First-principles data

HfNb3Co8Ru4 [Pm-3m]
functional: SevenNet-l3i5 (machine-learned potential)
elastic stiffness coefficient c11: 163.0 GPa
elastic stiffness coefficient c12: 227.0 GPa
elastic stiffness coefficient c44: 41.47 GPa

Hf1 In1 Pt9 Ti1 [I4/mmm], at 2 GPa
functional: optPBE-vdW
DOS within ~0.4 eV of EF: 0.440 states/eV per atom

Al2 La1 Pd2 [P4/nmm], +1% biaxial strain in the (001) plane
functional: HSE06
calculated VBM–CBM gap: 0.00 eV

Hf1 N2 Zr1 [C2/m]
functional: PET-OMAD-S (machine-learned potential)
bulk modulus B: 254 GPa